{"compound": "CrIn", "space_group": "P4/nmm", "method": "DFT (PBEsol)", "remark": "not the ground state; doubtful", "volume per atom [Å³/atom]": 16.8}